{"formula": "an isolated pair of neutral Ca and Sb atoms", "case": "lowest electronic state found, classical scattering by the repulsive part of the potential, by centre-of-mass energy", "xc": "scalar-relativistic CCSD(T)", "remark": "not checked against measurements", "σm at 100 eV [Å²]": 4.86, "σm at 300 eV [Å²]": 2.85, "σm at 1000 eV [Å²]": 1.44, "σm at 3000 eV [Å²]": 0.717}
{"formula": "isolated system of one neutral chlorine atom and one neutral osmium atom", "case": "lowest-lying state found, classical elastic scattering, repulsive part of the interaction, vs. relative kinetic energy", "xc": "scalar-relativistic LDA", "remark": "not checked against measurements", "σm at 100 eV [Å²]": 3.97, "σm at 300 eV [Å²]": 2.55, "σm at 1000 eV [Å²]": 1.39, "σm at 3000 eV [Å²]": 0.717}
{"formula": "isolated system of one neutral cobalt atom and one neutral bismuth atom", "case": "lowest-lying state found, classical elastic scattering, repulsive part of the interaction, vs. relative kinetic energy", "xc": "scalar-relativistic ωB97M-V", "remark": "not checked against measurements", "σm at 100 eV [Å²]": 4.78, "σm at 300 eV [Å²]": 3.06, "σm at 1000 eV [Å²]": 1.70, "σm at 3000 eV [Å²]": 0.939}
{"formula": "isolated system of one neutral chlorine atom and one neutral tantalum atom", "case": "lowest-lying state found, classical elastic scattering, repulsive part of the interaction, vs. relative kinetic energy", "xc": "scalar-relativistic LDA", "remark": "not checked against measurements", "σm at 100 eV [Å²]": 4.06, "σm at 300 eV [Å²]": 2.53, "σm at 1000 eV [Å²]": 1.35, "σm at 3000 eV [Å²]": 0.696}
{"formula": "an isolated pair of neutral C and Co atoms", "case": "lowest electronic state found, classical scattering by the repulsive part of the potential, by centre-of-mass energy", "xc": "scalar-relativistic LDA", "remark": "not checked against measurements", "σm at 100 eV [Å²]": 1.71, "σm at 300 eV [Å²]": 1.04, "σm at 1000 eV [Å²]": 0.495, "σm at 3000 eV [Å²]": 0.204}
{"formula": "isolated system of one neutral chromium atom and one neutral rubidium atom", "case": "lowest-lying state found, classical elastic scattering, repulsive part of the interaction, vs. relative kinetic energy", "xc": "scalar-relativistic LDA", "remark": "not checked against measurements", "σm at 100 eV [Å²]": 3.96, "σm at 300 eV [Å²]": 2.43, "σm at 1000 eV [Å²]": 1.29, "σm at 3000 eV [Å²]": 0.637}
{"formula": "an isolated pair of neutral Na and Br atoms", "case": "lowest electronic state found, classical scattering by the repulsive part of the potential, by centre-of-mass energy", "xc": "scalar-relativistic r2SCAN", "remark": "not checked against measurements", "σm at 100 eV [Å²]": 3.09, "σm at 300 eV [Å²]": 1.78, "σm at 1000 eV [Å²]": 0.881, "σm at 3000 eV [Å²]": 0.399}
{"formula": "isolated system of one neutral magnesium atom and one neutral tellurium atom", "case": "lowest-lying state found, classical elastic scattering, repulsive part of the interaction, vs. relative kinetic energy", "xc": "scalar-relativistic CCSD(T)", "remark": "not checked against measurements", "σm at 100 eV [Å²]": 3.83, "σm at 300 eV [Å²]": 2.29, "σm at 1000 eV [Å²]": 1.16}
{"formula": "isolated system of one neutral arsenic atom and one neutral silver atom", "case": "lowest-lying state found, classical elastic scattering, repulsive part of the interaction, vs. relative kinetic energy", "xc": "scalar-relativistic MP2", "remark": "not checked against measurements", "σm at 100 eV [Å²]": 4.45, "σm at 300 eV [Å²]": 2.91}
{"formula": "isolated system of one neutral ruthenium atom and one neutral indium atom", "case": "lowest-lying state found, classical elastic scattering, repulsive part of the interaction, vs. relative kinetic energy", "xc": "scalar-relativistic MP2", "remark": "not checked against measurements; less sure, as one determinant describes the pair poorly", "σm at 100 eV [Å²]": 5.19, "σm at 300 eV [Å²]": 3.32}
{"formula": "isolated system of one neutral vanadium atom and one neutral tungsten atom", "case": "lowest-lying state found, classical elastic scattering, repulsive part of the interaction, vs. relative kinetic energy", "xc": "scalar-relativistic ωB97M-V", "remark": "not checked against measurements", "σm at 100 eV [Å²]": 3.82, "σm at 300 eV [Å²]": 2.55, "σm at 1000 eV [Å²]": 1.49, "σm at 3000 eV [Å²]": 0.811}
{"formula": "isolated system of one neutral neon atom and one neutral aluminum atom", "case": "lowest-lying state found, classical elastic scattering, repulsive part of the interaction, vs. relative kinetic energy", "xc": "scalar-relativistic LDA", "remark": "not checked against measurements", "σm at 100 eV [Å²]": 2.21, "σm at 300 eV [Å²]": 1.22, "σm at 1000 eV [Å²]": 0.489, "σm at 3000 eV [Å²]": 0.195}
{"formula": "isolated system of one neutral potassium atom and one neutral mercury atom", "case": "lowest-lying state found, classical elastic scattering, repulsive part of the interaction, vs. relative kinetic energy", "xc": "scalar-relativistic PBE0", "remark": "not checked against measurements", "σm at 100 eV [Å²]": 4.66, "σm at 300 eV [Å²]": 2.84, "σm at 1000 eV [Å²]": 1.55, "σm at 3000 eV [Å²]": 0.803}
{"formula": "an isolated pair of neutral Zn and Cs atoms", "case": "lowest electronic state found, classical scattering by the repulsive part of the potential, by centre-of-mass energy", "xc": "scalar-relativistic r2SCAN", "remark": "not checked against measurements", "σm at 100 eV [Å²]": 4.68, "σm at 300 eV [Å²]": 2.91, "σm at 1000 eV [Å²]": 1.63, "σm at 3000 eV [Å²]": 0.860}
{"formula": "an isolated pair of neutral Cl and Sc atoms", "case": "lowest electronic state found, classical scattering by the repulsive part of the potential, by centre-of-mass energy", "xc": "scalar-relativistic LDA", "remark": "not checked against measurements", "σm at 100 eV [Å²]": 3.31, "σm at 300 eV [Å²]": 1.95, "σm at 1000 eV [Å²]": 0.903, "σm at 3000 eV [Å²]": 0.397}
{"formula": "isolated system of one neutral silicon atom and one neutral tin atom", "case": "lowest-lying state found, classical elastic scattering, repulsive part of the interaction, vs. relative kinetic energy", "xc": "scalar-relativistic Hartree-Fock", "remark": "not checked against measurements; the basis may hold a barely bound electron too tightly", "σm at 3000 eV [Å²]": 0.585}